First-principles data

layered Ruddlesden-Popper perovskite Sr4Ti3O10, (001) film at +0.5% biaxial strain, space group Cmce; LDA (remark: not checked against measurements; its symmetry isn't settled); strain energy referenced to the fully relaxed, stress-free cell 10.5 meV per formula unit; ⟨σ∥⟩ (tension positive) 1.6 GPa
dried a-SiO2 with strained, exposed Si atoms and 1.4 free OH groups per nm², C atom (bonded to 3 H and Al; C-Al 1.95 Å) of intact adsorbed AlMe2(OiPr), θ = 0.69 nm⁻²; r2SCAN+rVV10 (remark: one small patch, and a learned potential made the glass; the surface is metastable, as it has a lower form; at best metastable, as a reacted form is lower); d_min(C–H) 1.09 Å; longest C–H bond length 1.10 Å; height h above the top non-H atom of the adsorbate-free slab 2.0 Å
gas-phase silylation reaction Al(CH3)2Cl + SiH2Cl2 → Al(SiHCl2)(CH3)Cl + CH4; transition-state theory with Eckart tunneling on CCSD(T)//ωB97X-D3(BJ) (remark: not checked against measurements); decadic logarithm of the reaction rate constant in cm³ per molecule per second at 100 °C in the high-pressure limit -35.3; decadic logarithm of the reaction rate constant in cm³ per molecule per second at 200 °C in the high-pressure limit -31.0; decadic logarithm of the reaction rate constant in cm³ per molecule per second at 300 °C in the high-pressure limit -28.2; decadic logarithm of the reaction rate constant in cm³ per molecule per second at 400 °C in the high-pressure limit -26.1
H2O on Si(111) terminated by one H atom per surface Si atom, non-dissociative adsorption, θ = 0.87 nm⁻²; r2SCAN+rVV10; surface distortion energy 0.01 eV; adsorbate deformation energy 0.00 eV; adsorbate-surface interaction energy E_int at the adsorbed geometry -0.12 eV; change in nonlocal dispersion energy on adsorption -0.06 eV; ΔZPE of adsorption 0.03 eV; highest-frequency harmonic mode of the adsorbate 3877 cm^-1
amorphous In-Ga-Zn oxide (In:Ga:Zn = 2:2:1), Zn atom (neighbours O at 1.93, 1.96, 1.99 and 2.08 Å; nearest metal Ga at 2.87 Å; 2.43 Å from the defect) at interstitial H (charge +1; as a hydroxyl; nearest metals Zn at 2.4 Å, In at 2.6 Å, In at 2.7 Å, Zn at 2.8 Å and Ga at 2.9 Å); r²SCAN (remark: not checked against measurements; a learned potential made the glass; without the cell's charged background, about 0.2 eV higher per unit of positive charge; with the core hole its sign may differ); initial-state zinc 1s core-electron binding energy minus its mean value in the film without defects 0.17 eV; initial-state contribution to the Zn 1s binding energy shift, referenced to the same atom with no defect present 0.35 eV
product complex of the gas-phase silylation Ru(acac)2(CO)2 + SiH4 → Ru(SiH3)(acac)(CO)2 + Hacac, singlet; Hacac: acetylacetone (enol), acac: acetylacetonate; ωB97X-D3(BJ); d(Ru–O) for the bond broken by the reaction 2.16 Å; bond order (Mayer) of the Ru–O bond broken on going from reactants to products 0.20; d(H–Si) for the bond broken by the reaction 3.71 Å; bond order (Mayer) of the H–Si bond broken on going from reactants to products 0.00; distance between the Ru and Si atoms that become bonded in the reaction 2.36 Å; MBO(Ru–Si) for the bond formed during the reaction 0.97
aqueous conversion of [Hg(NH3)(OH)(H2O)2]⁺ (distorted seesaw, singlet) to [Hg(NH3)(OH)]⁺ (linear, singlet), atom balance closed with H2O(liq); PBE0-D3(BJ)/SMD//B3LYP-D4 with no outer waters (remark: not checked against measurements); standard Gibbs energy change (ΔG°, 25 °C) -11.3 kJ mol⁻¹
bare Ru(0001) surface, reaction HCOOH → CHO2* + H* (by C-H scission), 1.01 nm² surface unit cell; r2SCAN+rVV10 (remark: this method missed its lab check on barriers; a lower path may exist; the saddle may be that of another motion); activation barrier relative to the adsorbed state 0.25 eV; apparent activation energy relative to the separated reactants -0.76 eV
amorphous phase of CaMgSi2O6, reaction Mg-O + H2O → Mg-OH + H-O of one molecule with one Mg-O bond, at one 1.97 Å bond picked as typical, with the attacked Mg bonded to 6 O, and the leaving O to 1 Si, 1 Mg and 1 Ca at angles of 101° and 129° to the bond; transition-state theory on r2SCAN+rVV10 (remark: not checked against measurements; a learned potential made the glass; other bonds change too; the search is unsure in glasses with a metal; includes the molecule's move from another atom, where it may react more easily; the attacked bond doesn't fully break; no tunnelling or back reaction); decadic logarithm of the rate coefficient in s⁻¹ for a molecule in the site neighbouring the bond at 400 °C 3.5; decadic logarithm of the rate coefficient in s⁻¹ for a molecule in the site neighbouring the bond at 900 °C 7.7
HF2⁻ attack on Ge(OH)3-H in water leading to Ge–H cleavage, with 3 extra explicit water molecules and 1 M etchant, via an associative route; LC-ωPBE-D3(BJ)/SMD//B3LYP-D4 (remark: this method missed its lab check); free energy of the pre-reaction complex with respect to the isolated reactants at 25 °C 16.7 kJ mol⁻¹; activation free energy from the separated reactants to the first transition state (Ge–F bond formation) at 25 °C 40.7 kJ mol⁻¹; Gibbs energy of the addition intermediate at 25 °C measured from the isolated reactants 34.3 kJ mol⁻¹; ΔG_TS2 (Ge-H breaking + H transfer, T = 25 °C, relative to the free reactants) 121.6 kJ mol⁻¹; ΔG(separated reactants → product complex) at 25 °C -19.8 kJ mol⁻¹
formation of the ZrF3(OH2)⁺/F⁻ ion pair in electron collisions with free ZrF4(OH2) molecules; B2GP-PLYP-D3(BJ)//ωB97X-D3(BJ) (remark: not checked against measurements); thermochemical threshold Eth(0 K) 9.63 eV
Pd–In pair (neutral atoms, isolated), lowest electronic state found, relative to the separated-atom limit; scalar-relativistic r2SCAN (remark: not checked against measurements); interaction energy at a separation of 0.35 Å 8712.5 eV; interaction energy at a separation of 0.4 Å 5996.3 eV; interaction energy at a separation of 0.45 Å 4322.0 eV; interaction energy at a separation of 0.5 Å 3211.7 eV; interaction energy at a separation of 0.6 Å 1833.2 eV; interaction energy at a separation of 0.7 Å 1046.7 eV
Th at the Ir(111)/TiN(001) coincidence interface, solute on the most open Ir site, one per 1.02 nm², 16:11 cell match, 4.3° rotation, TiN strain 3.6% and 0.3%; r²SCAN (remark: not checked against measurements; an idealized interface, with no sites tried inside the TiN); dopant or impurity segregation energy, bulk Ir substitutional site as zero (negative if trapped) -1.29 eV
Mg-doped monoclinic ZrO2 (P21/c) with Mg on 3.12% of cation sites and charge-compensating vacancies on 1.56% of O sites, on a (001) polar-phase template at +3% epitaxial strain, in its own energetically favored orientation, one Zr31MgO63 quasirandom configuration; r²SCAN (remark: not checked against measurements); average clamped static dielectric constant 20.2; strain-clamped static permittivity along the film normal, with both the long axis and the twofold axis in the plane of the film 21.8; mean optical dielectric constant 4.76; lowest principal static dielectric constant at constant strain 17.4; intermediate principal value of the clamped static dielectric tensor 21.3; largest principal static εr at constant strain 21.8
subsurface carbon occupying an interstitial position in Al-terminated RuAl(100), C coverage of 1.4 atoms/nm², most favorable site at most 2.15 Å beneath the surface; rev-vdW-DF2; height of C relative to the top atomic plane of the clean surface -1.09 Å; distance between C and the closest Al atom 2.00 Å; distance between C and the closest Ru atom 2.04 Å; Bader charge of the carbon atom -1.52 e
cobalt in P6_3/mmc, freestanding (10-10) thin film (t = 0.64 nm), 6 atomic planes, top and bottom Co-terminated and truncated 0.71 Å above the next plane, [0001] transport at 300 K; r2SCAN on rescaled PBEsol geometries (remark: not checked against measurements); ballistic electrical conductance per unit transverse length 7.60 G₀/nm; area-normalized ballistic conductance 0.915 ×10¹⁵ S/m²; area-normalized ballistic conductance relative to bulk 0.670; conductivity normalised by its bulk value at the same constant τ 0.722; percentage of ballistic conductance carried by majority-spin electrons 52 %
MoCl5 adsorbed on amorphous Al2O3 with 7.2 OH per nm², coverage 0.90 per nm², intact; r2SCAN+rVV10 (remark: one small patch, and a learned potential made the glass; the surface is metastable, as it has a lower form); surface distortion energy 0.39 eV; adsorbate deformation energy 0.54 eV; adsorbate-surface interaction energy E_int at the adsorbed geometry -2.89 eV; change in nonlocal dispersion energy on adsorption -0.49 eV; ΔZPE of adsorption 0.02 eV; highest-frequency harmonic mode of the adsorbate 419 cm^-1
the gas-phase dissociation C2H5I → CH2I + CH3, parent molecule: iodoethane; ωB97M-V//ωB97X-D3(BJ) (remark: not checked against measurements); D_0 3.82 eV
the gas-phase abstraction ScCl3 + SiCl3 → ScCl2 + SiCl4; PW6B95-D3(BJ) on a saddle from the learned potential OrbMol-v2 (remark: not checked against measurements; DFT didn't confirm this saddle); E_elec(TS) − E_elec(separated reactants) on the doublet surface -33.9 kJ mol⁻¹
GaAs(110) with 1 ML of OH on Ga and 1 ML of H on As (1 ML = one per top-layer atom of that element), surface O atom (bonded to Ga, and to Si of the adsorbate; 0.1 Å below the adsorbate-free surface's top heavy atom) beside the adsorbed product of the step O-H* + SiMe3(NMe2) → O-SiMe3* + HNMe2, θ = 0.74 nm⁻²; PBEsol ΔSCF on r2SCAN+rVV10 geometries (remark: its lab check passed, but had no case like this; the surface is metastable, as it has a lower form; the product may have lower forms); O 1s BE (vs. E_vac of the adsorbate-free surface, one-point calibration to experiment) 535.03 eV
β-silicon nitride in P6_3/m, Rh substitutional on Si, total magnetization (μB): 0 for q = +1, 1 for q = 0; HSE06 + one-dimensional multiphonon theory (remark: depends on where the coupling is taken; such values missed their lab check badly, and real capture can be far faster); hole capture cross section by direct multiphonon emission at 300 K for the defect in charge state 0 5.2e-16 cm²; hole capture cross section by direct multiphonon emission at 150 K for the defect in charge state 0 6.2e-16 cm²; hole capture cross section by direct multiphonon emission at 450 K for the defect in charge state 0 5.3e-16 cm²; Cp (300 K, direct multiphonon capture, defect charge q = 0 before capture) 6.1e-09 cm³/s; apparent activation energy Eσ for hole capture at charge 0, from the cross-section near 300 K 0.00 eV
amorphous In-Ga-Zn oxide (In:Ga:Zn = 5:1:6), random O atom, defect-free; r2SCAN with a full core hole (remark: such values missed their lab check; a learned potential made the glass); spectral centroid Ec of the O K-edge absorption over 528–548 eV at 1 eV broadening, calibrated using the measured ZnO peak and averaged over the 5 sites with 3 In + 1 Zn coordination 538.25 eV; spectral centroid Ec of the O K-edge absorption over 528–548 eV at 1 eV broadening, calibrated using the measured ZnO peak and averaged over the 5 sites with 1 In + 3 Zn coordination 538.62 eV
amorphous Si4O5N2, one CH4 molecule, at one cell's bottleneck, in a ring of 6 Si, 1 N and 5 O atoms, centred 2.07 Å from the nearest atom of the undisturbed glass, closest contact H to O 1.82 Å, at the transition state; r2SCAN+rVV10 (remark: a learned potential made the glass); highest harmonic frequency of the guest (host atoms fixed) 3420 cm^-1; ω_harm of the guest (2nd highest mode, fixed host) 3290 cm^-1; 3rd highest harmonic normal-mode frequency of the gas species with the glass network fixed 3110 cm^-1; 4th highest harmonic frequency of the guest (host atoms fixed) 2950 cm^-1; 5th highest harmonic frequency of the guest (host atoms fixed) 1600 cm^-1; 6th highest harmonic frequency of the guest (host atoms fixed) 1510 cm^-1
a-InGaZnO (In:Ga:Zn = 2:1:1), O atom (bonded to 3 In and 1 Ga at 1.92 to 2.28 Å), quenched structure 2, no defects; HSE06 on r2SCAN geometries (remark: such values missed their lab check; a learned potential made the glass); ¹⁷O quadrupolar coupling constant C_Q -1.72 MHz
gas-phase reaction IrOI2⁻ → IrI2 + O⁻; ωB97M-V//ωB97X-D3(BJ) (remark: not checked against measurements; unsure, as CCSD(T) disagrees); ΔE_diss(0 K) 5.69 eV
a-In-Zn-O (cation ratio In:Zn = 1:5), Zn atom (neighbours O at 1.86, 1.93 and 1.96 Å; nearest metal Zn at 2.85 Å; 3.99 Å from the defect) at interstitial H (charge +1; as a hydroxyl; nearest metals Zn at 2.3 Å, Zn at 2.4 Å, Zn at 2.4 Å, Zn at 2.5 Å and Zn at 2.9 Å); r²SCAN (remark: such values missed their lab check; a learned potential made the glass; includes a lasting rearrangement of the glass); electric quadrupole interaction constant C_Q(⁶⁷Zn) 50.1 MHz; EFG tensor asymmetry 0.40
Lu2Ni12As7 in P-6, r2SCAN structure; LAK + Boltzmann transport with a constant mean free path (remark: not checked against measurements); transverse Lorentz-force magnetoresistance Δρ/ρ (mean over three axes, B × MFP = 100 T nm) 2.4 %; transverse Lorentz-force magnetoresistance Δρ/ρ (mean over three axes, B × MFP = 1000 T nm) 80 %; orbital magnetoresistance with field parallel to current (average of three axes, B times mean free path = 100 T nm) 1.1 %; orbital magnetoresistance with field parallel to current (average of three axes, B times mean free path = 1000 T nm) 21 %
the reaction Mo(N(CH3)2)4* + O* → Mo(CH3NCH2)(N(CH3)2)3* + OH* on Mo(110) precovered with 9.1 O per nm², 1.75 nm² cell; rev-vdW-DF2 (remark: this method missed its lab check on clean surfaces' barriers); reaction barrier referenced to the separately adsorbed reactants 1.15 eV
fluorinated rutile SnO2(110), with 9.3 F per nm², reaction Sn* + 4 F* + H2(g) → Sn vacancy + SnHF3(g) + HF(g) at a top Sn atom (originally bonded to 5 O and 1 F), 1.29 nm² cell; HSE06-D3(BJ)//r2SCAN+rVV10 (remark: r2SCAN+rVV10 missed its lab check on which materials etch; sensitive to the slab's thickness); overall energy of reaction per atom etched 5.67 eV
InGaZnO4 (amorphous), Ga atom (neighbours O at 1.89, 1.89, 1.92 and 2.01 Å; H at 1.75 Å; nearest metal Ga at 2.95 Å; 1.75 Å from the defect) at interstitial H (charge -1; as H on metal; nearest metals Ga at 1.8 Å, In at 2.0 Å, Zn at 2.3 Å, Ga at 2.9 Å and In at 3.2 Å); r²SCAN (remark: not checked against measurements; a learned potential made the glass; usually not the lowest form at this charge; includes a lasting rearrangement of the glass; without the cell's charged background, about 0.2 eV higher per unit of positive charge; with the core hole its sign may differ); initial-state gallium 1s core-electron binding energy minus its mean value in the film without defects 0.03 eV; initial-state contribution to the Ga 1s binding energy shift, referenced to the same atom with no defect present -0.05 eV
the reaction cyclo[CH2CH2CH2CHCHCH]* → chd* + H* on Si-terminated tetragonal MoSi2(112), chd: 1,3-cyclohexadiene; harmonic transition-state theory on r2SCAN+rVV10//rev-vdW-DF2 (remark: the same calculation in rev-vdW-DF2 missed its lab check on barriers; the barrier may be too low, as DFT didn't follow the whole path); log10(kf/s⁻¹) at 200 °C 5.0; log10(kf/s⁻¹) at 300 °C 6.6; log10(kf/s⁻¹) at 400 °C 7.7; log10 of the reverse reaction rate per site in s⁻¹ at unit coverages and 300 °C 2.8
m-zirconia, oxygen monovacancy (V_O), fourfold-coordinated O site, charge state +2, free-carrier scattering neglected, defect concentration 1 × 10²⁰ cm⁻³, a < b < c; r2SCAN + T-matrix and Boltzmann transport (remark: this method missed its lab check on dopants that give free carriers; the defect's scattering is probably a little low; the host's anharmonic force constants fit less well than usual; a lower structure may have been missed; this charge state may not be the stable one); lattice thermal conductivity κ_lat in the [100] direction at 300 K 8.92 W m-1 K-1; lattice contribution to the thermal conductivity along [010] at 300 K 10.1 W m-1 K-1; κph (⊥ ab, T = 300 K) 7.90 W m-1 K-1